With r²SCAN, we obtain for Sc2Ni6Ga in C2/m an interband ε2 (0.5 eV) of 82, an interband ε2 (0.75 eV) of 64, an interband ε2 (1 eV) of 50, an interband ε2 (1.25 eV) of 39, an interband ε2 (1.5 eV) of 32 and an interband ε2 (2 eV) of 20.
Calculations on BaNiZn₄ intermetallic in Immm, #71 with r²SCAN yield an interband ε2 (3 eV) of 9.7 and an interband ε2 (5 eV) of 4.2.